Calculations on a Zn atom (bonded to 4 O at 1.94 to 2.01 Å) in amorphous InGaZnO4 cooled from the melt at 270 K/ps (pristine, quenched model 5) with DFT-r2SCAN (remark: such values missed their lab check; a learned potential made the glass) yield a quadrupole coupling C_Q of ⁶⁷Zn of 17.9 MHz and a field-gradient asymmetry η of 0.37.